Q: What does r²SCAN give for Sc on C's site in 3C-SiC (F-43m) (charge +1, Sc relaxed off the site, like an interstitial beside a vacancy)?
A: The Sc off-centering distance d_off is 1.35 angstrom.